DFT results

At the GGA-PBEsol level, rhombohedral Sc2O3 (R-3c, no. 167) (under uniaxial strain of -2% in the [0001] direction) shows an energy difference ΔE with respect to the unstrained lattice of 2.925 meV per atom and an axial stress under uniaxial loading (tensile positive) of -3.818 GPa.
At the MACE-MPA-0 (machine-learned potential) level, hexagonal Ni2P (uniaxial ε_[0001] = -3.6%, ε_⊥ = 0) shows an energy difference ΔE with respect to the unstrained lattice of 10.30 meV per atom and an axial stress under uniaxial loading (tensile positive) of -8.543 GPa.
At the MACE-MPA-0 (machine-learned potential) level, tetragonal InPb4Te5 (I4/mmm, no. 139) (under uniaxial strain of -3% in the [100] direction) shows an energy difference ΔE with respect to the unstrained lattice of 3.890 meV per atom and an axial stress under uniaxial loading (tensile positive) of -1.189 GPa.
According to vdW-DF2, rhombohedral ordered CdSe0.5Te0.5 (R3m, no. 160) ((0001) in-plane biaxial strain of +3%, no out-of-plane cell relaxation) has an energy difference ΔE with respect to the unstrained lattice of 14.12 meV per atom and an average of the two in-plane principal stresses (tension taken as positive) of 1.920 GPa.